Simulation summary

formula	symmetry	case	functional	result
trigonal Ca6SbP5	P31m, no. 157	-	DFT (r2SCAN)	formation energy -1.20 eV per atom
trigonal RhSn	P-3m1, no. 164	substitutional Co on the Rh site (Co_Rh), substituted fraction x = 1/18	DFT (r2SCAN)	lattice constant a 3.904 Å; lattice constant c 5.722 Å; mean distance from the doped site to its 8 nearest neighbours 2.627 Å; change in volume per atom -0.894 %
tetragonal CdSn4Te5	I4, no. 79	(110) surface, 13.9 Å thick film	DFT-LDA	theoretical band gap 0.00 eV
SrCaMgPAs	Cmc21	neutral As vacancy, 60-atom cell	DFT-LDA	theoretical widest gap near the Fermi level 0.711 eV; theoretical gap between filled and empty levels 0.000 eV